{"compound": "the aqueous cleavage of the Si-Si bond of SiHF-Si on an edge of a ten-atom cage cut from silicon and capped with H, as on a (100) face (a cluster model of silicon) by HF with H3O⁺", "system": "3 further explicit waters, etchant at 1 mol/L, its parts already together, associative path", "method": "r2SCAN-D4/SMD//B3LYP-D4", "remark": "this method missed its lab check; B3LYP-D4 and ωB97M-V disagree, so the saddle may be misplaced", "Gibbs free energy of activation ΔG‡ at 25 °C for the greatest climb from the reactants or any previously reached minimum [kJ/mol]": 100.8, "decadic logarithm of the Eyring–Polanyi rate per bond in s⁻¹ at 25 °C with the pre-formed etchant complex at 1 mol dm⁻³": -4.9}